Computed values

- Sr2YRh4Sb3 (space group P-4m2), 121Sb Mössbauer spectrum: r²SCAN mean isomer shift δ with respect to InSb 2.03 mm/s
- lanthanum iron antimonide (LaFeSb2) (space group Pmma, orthorhombic), Sb-121 Mossbauer data: r²SCAN mean isomer shift δ with respect to InSb 0.34 mm/s
- Ba3OSb2 (space group Pbam, orthorhombic), Sb-121 Mossbauer data: r2SCAN+rVV10 mean isomer shift δ with respect to InSb 0.72 mm/s
- BaZn2Sb2 (space group Pnma), 121Sb Mössbauer spectrum: r2SCAN+rVV10 mean isomer shift δ with respect to InSb 1.11 mm/s
- potassium indium antimonide (K6InSb3) (space group P1, triclinic), Sb-121 Mossbauer data: r2SCAN+rVV10 mean isomer shift δ with respect to InSb 0.70 mm/s
- yttrium magnesium antimonide (YMgSb2) (space group P4/nmm, tetragonal), Sb-121 Mossbauer data: r2SCAN+rVV10 mean isomer shift δ with respect to InSb 0.09 mm/s
- MnO24P6Sb2V3 (space group P1, triclinic), Sb-121 Mossbauer data: r²SCAN mean isomer shift δ with respect to InSb -7.41 mm/s
- nickel iridium antimonide (NiIr3Sb12) (space group R-3, rhombohedral), Sb-121 Mossbauer data: r2SCAN+rVV10 mean isomer shift δ with respect to InSb -0.43 mm/s
- K2Sb4O7 (space group C2/c), 121Sb Mössbauer spectrum: r²SCAN mean isomer shift δ with respect to InSb -2.22 mm/s
- calcium diantimonide (space group P21/m, monoclinic), Sb-121 Mossbauer data: r2SCAN+rVV10 mean isomer shift δ with respect to InSb -1.25 mm/s
- La6Sb3Se2S (space group C2/m), 121Sb Mössbauer spectrum: r2SCAN+rVV10 mean isomer shift δ with respect to InSb 1.17 mm/s
- Sb2SeSnY4 (space group P2/m, monoclinic), Sb-121 Mossbauer data: r2SCAN+rVV10 mean isomer shift δ with respect to InSb 1.49 mm/s
- potassium barium mercury antimonide (K2BaHgSb2) (space group Pmc21, orthorhombic), Sb-121 Mossbauer data: r2SCAN+rVV10 mean isomer shift δ with respect to InSb 0.44 mm/s
- AsAuSb2 (space group Pmm2, orthorhombic), Sb-121 Mossbauer data: r²SCAN mean isomer shift δ with respect to InSb -2.59 mm/s
- Ba5O2Sb2 (space group P4/mmm, tetragonal), Sb-121 Mossbauer data: r2SCAN+rVV10 mean isomer shift δ with respect to InSb 1.27 mm/s
- niobium vanadium ruthenium antimonide (NbVRu2Sb2) (space group Pm, monoclinic), Sb-121 Mossbauer data: r²SCAN mean isomer shift δ with respect to InSb 2.80 mm/s